compound, system, functional, calculated band gap E_g [eV], experiment
w-boron nitride(11-20) slab, film thickness 10.2 Å, HSEsol, 5.42, bulk BN (phase not stated): band gap = 6.0 eV